K3Au3As2 [R-3m], neutral As vacancy, 32-atom cell, from the pure elements | r2SCAN | formation enthalpy: 2.53 eV
ScSbSe3 [P21/m, #11], 2D slab, 1-layer | vdW-DF-cx | CBM depth below vacuum: 4.72 eV
ordered Sn0.4Si0.2Ge0.4 [P1, #1], neutral Sn_i defect, 30-atom host supercell, chemical potentials taken from the elemental phases | TM (remark: doubtful: it includes the strain energy of another functional's geometry) | formation enthalpy: 1.89 eV
ZrRu3C [Pm-3m] | HSE06 | density of states N(E) averaged over approximately E_F ± 0.4 eV: 0.217 states/eV per atom
Cu2CdSnS2Se2 [C2], As substituting for Se, 1 in 8 | r2SCAN | unit cell dimension a: 12.56 Å | unit-cell edge length b: 5.685 Å | unit cell dimension c: 5.708 Å | ⟨d⟩ from the doped site to its 4 NNs: 2.474 Å | lattice volume change on a per-atom basis: -0.162 %
InGaAlB2Sb5 [Cm, #8] | PET-MAD-S 1.6 (machine-learned potential) | atomic volume: 25.2 Å³ per atom
copper oxide CuO [P42/mmc, #131] | r2SCAN | unit cell dimension a: 2.895 Å | unit cell dimension c: 5.124 Å
VSn2 intermetallic [P6422, #181], (0001)-oriented surface, 9.7 Å thin film | HSE06 | calculated energy gap: 0.00 eV
RuIr [P-6m2], (11-20) surface, 6.8 Å film | rev-vdW-DF2 | density of states N(E) averaged over approximately E_F ± 0.2 eV: 1.460 states/eV per atom
Mo3Ir [Pm-3n], Pb substituting for Ir, 6.25% Pb | PBEsol | density of states N(E) averaged over approximately E_F ± 0.4 eV: 1.066 states/eV per atom
strontium yttrium copper selenide SrYCuSe3 [Cmcm, #63] | r2SCAN | unit cell dimension a: 4.087 Å | unit-cell edge length b: 13.55 Å | unit cell dimension c: 10.62 Å
Mg2Cd4S4TeSe [Cm, #8] | r2SCAN | atomic volume: 26.6 Å³ per atom
ordered TiTa0.5Nb0.5Al6 [P4/mmm, #123] | LDA | formation energy per atom: -0.41 eV atom⁻¹
Nb3B4 [Immm], (100) surface, 6.3 Å film | PBEsol | γ_surf: 3.59 J m-2
Zr8Cu intermetallic [I4/mmm, #139], (001)-oriented surface, 8.4 Å thin film | r2SCAN | density of states N(E) averaged over approximately E_F ± 0.2 eV: 0.959 states/eV per atom
Ag5In3 intermetallic [Cmmm, #65], Pt_Ag defect (site 1 of 3), on 1 of 20 sublattice sites | optB88-vdW (remark: doubtful: it includes the strain energy of another functional's geometry) | substitutional energy: -0.42 eV
NbGaF6 [P312], Ta substituting for Nb, 1 in 6 | HSE06 | calculated widest DOS gap near the Fermi level E_F: 4.918 eV | calculated energy separation between the highest filled and lowest empty states: 4.918 eV
RuRh3, (100) film, about 8 Å thick, with Co for the outermost Ru | r2SCAN (remark: doubtful) | WF: 4.91 eV
Ta4Ru2NiPdSn4 [I-4] | r2SCAN | calculated energy gap: 0.60 eV
ordered Na0.5Li0.5O [P63/mmc, #194] | r2SCAN+D4 | directionally averaged hole effective mass (harmonic mean): 1.587 m₀
MgSiO3 post-perovskite | B1WC | calculated widest DOS gap near the Fermi level E_F: 6.822 eV | calculated energy separation between the highest filled and lowest empty states: 6.822 eV [measured: MgSiO3 (enstatite, Pbca): band gap = 8.8 eV (300 K, normal-incidence specular reflectance)]
ordered Mg0.25Zn0.75Pd [P4/mmm, #123], Pb_Mg defect, doped with 12.5% lead | PBEsol | density of states N(E) averaged over approximately E_F ± 0.4 eV: 0.242 states/eV per atom
ZrFeZn4 intermetallic [F-43m, #216], neutral v_Zr defect, 24-atom supercell | r2SCAN (remark: doubtful: the moment doesn't fit the electron count, so bands are partly filled on this k-mesh) | total spin moment m_s of the cell: 6.297 μB | maximum site-projected spin moment: 2.723 μB
titanium indium tin carbide Ti4InSnC2 [P-6m2, #187], Zn_In defect, on 1 of 4 sublattice sites | r2SCAN | unit cell dimension a: 3.138 Å | unit cell dimension c: 13.88 Å | ⟨d⟩ from the doped site to its 12 NNs: 3.055 Å | lattice volume change on a per-atom basis: -1.014 %
lanthanum hafnium niobium nitride LaHfNbN3 [P21/m, #11], neutral v_La defect, 24-atom host supercell, chemical potentials taken from the elemental phases | HSE06 (remark: doubtful: it includes the strain energy of another functional's geometry) | formation enthalpy: 4.25 eV
Sc2RuNi intermetallic [P4/mmm, #123] | PBEsol | lowest optical-branch frequency at the BZ center (negative for an imaginary mode): 143.7 cm-1
scandium nickel gallium germanide Sc2Ni4GaGe3 [P-4m2, #115] | HSE06 | density of states N(E) averaged over approximately E_F ± 0.4 eV: 0.442 states/eV per atom
Zr4Al intermetallic [I4/m, #87], (001)-oriented surface, 8.5 Å thin film | HSE06 | WF: 3.70 eV
MnFe3Co intermetallic, (010)-oriented film, thickness ≈ 8 Å, indices referred to the ordered cell, Pd substituted for the outermost Mn | r2SCAN | density of states N(E) averaged over approximately E_F ± 0.2 eV: 0.635 states/eV per atom | spin polarization near the Fermi level: -57.59 % | maximum site-projected spin moment: 3.343 μB
Zr4FeNi intermetallic [I422, #97], Co_Ni defect, on 1 of 4 sublattice sites | r2SCAN+rVV10 | density of states N(E) averaged over approximately E_F ± 0.4 eV: 1.003 states/eV per atom
CaNi2Cu4 intermetallic [I4/mmm, #139] | r2SCAN | density of states N(E) averaged over approximately E_F ± 0.4 eV: 0.632 states/eV per atom
BaLa3 [P4/mmm], (110) surface, 13.1 Å film | vdW-DF-cx (remark: doubtful: it includes the strain energy of another functional's geometry) | γ_surf: 0.90 J m-2